Computed values

a free-standing (112) film of 8 cation layers cut from tetragonal (P42/nmc) ZrO2, indexed on a 3.6 × 3.6 × 5.2 Å cell, with 1 × (O replaced by 2 Cl) on each face per 37 Å² cell by r²SCAN on r²SCAN+rVV10 geometries (remark: not checked against measurements) → ΔE_bulk of the parent phase relative to the m-phase (P21/c) 79.8 meV per cation